Computed values

With PBE+D3(BJ), we obtain for ReMoW2Se8 [P3m1] a density of states within about 0.4 eV of the Fermi level of 0.253 states/eV per atom, a spin polarisation near the Fermi level of 10.54 % and a largest spin moment on one atom of 0.235 μB.
Calculations on MoB2 [P6_3/mmc] (P = 8 GPa) with DFT-PBE yield a density of states within about 0.4 eV of the Fermi level of 0.284 states/eV per atom.
Calculations on Au7Pd3Sn2Bi3 [P3m1] with DFT-PBE yield a density of states within about 0.4 eV of the Fermi level of 0.399 states/eV per atom.
Calculations on WS3 [P6/mmm] with GFN1-xTB (tight binding) yield a density of states within about 0.4 eV of the Fermi level of 0.304 states/eV per atom.